{"formula": "diiron phosphide", "sg": "R3̄m", "xc": "r²SCAN", "net magnetization [Bohr magnetons per atom]": 0.00, "experimental value": "Fe2P (hexagonal, P-62m): saturation moment per atom = 0.98 μB"}
{"formula": "Mo₆NbSe₈", "sg": "P1", "xc": "GGA-PBEsol", "remark": "the magnetic order is undecided", "maximum magnetic moment on an individual atom [μ_B]": 0.19, "saturation magnetic polarisation J_s [T]": 0.00, "spin polarization ratio at the Fermi energy (absolute value) [%]": 0.00, "lowest energy among non-FM spin configurations, referenced to FM [meV per magnetic atom]": -1}
{"formula": "PdAuRe2N4", "sg": "P-3m1", "xc": "r²SCAN", "shear modulus μ [GPa]": 125, "modulus of elasticity in tension [GPa]": 327}
{"formula": "(101̄) Ti₅Ca₂O₉ surface", "sg": "P1̄", "case": "on: cation", "xc": "r2SCAN+U", "adsorption energy of atomic hydrogen on a metal or metalloid cation [eV]": -0.71}
{"formula": "Ti₃CaSb₄", "sg": "Fmmm", "xc": "r2SCAN+rVV10", "ΔH_f [eV/atom]": -0.74}
{"formula": "(100) Zn₂BPN₄ surface", "sg": "I4̄", "xc": "r²SCAN", "surface energy γ [J/m²]": 2.21}
{"formula": "eta-Ta2N3", "sg": "Pnma", "case": "(201) surface", "xc": "r²SCAN", "surface energy γ [J/m²]": 2.09}
{"formula": "Cu₃YSr₂O₇", "sg": "Pmmm", "case": "neutral vacancy on the O sublattice", "xc": "r²SCAN", "vacancy-induced change in total magnetic moment [μ_B]": 0.00}
{"formula": "(010) Sn₂LiNaN₂ surface", "sg": "Cm", "xc": "r2SCAN+rVV10", "surface energy γ [J/m²]": 0.90}
{"formula": "Ni₂La₂Br", "sg": "P6̄m2", "xc": "r²SCAN", "average volume per atom [A^3/atom]": 24.5}
{"formula": "CaNa₃Cs₄SbTe₃", "sg": "C2/m", "xc": "G₀W₀@r2SCAN", "calculated G0W0 band gap [eV]": 2.67}
{"formula": "(001) In₃MgAs₃Te surface", "sg": "C2/m", "xc": "GGA-PBEsol", "surface energy γ [J/m²]": 0.28}
{"formula": "MgHf4N5", "sg": "I4/m", "case": "(100) surface", "xc": "r²SCAN", "surface energy γ [J/m²]": 2.04}
{"formula": "(120) V₆Mg₄Ca₅O₂₄ surface", "sg": "C2", "xc": "r²SCAN", "remark": "may be polar", "surface energy γ [J/m²]": 0.86}
{"formula": "Y6Zr3N8F2", "sg": "R-3m", "case": "(0001) surface", "xc": "r2SCAN+rVV10", "surface energy γ [J/m²]": 0.17}
{"formula": "ZnCdRh₄Te₂", "sg": "I4/mmm", "xc": "r²SCAN", "shear modulus μ [GPa]": 24, "modulus of elasticity in tension [GPa]": 60}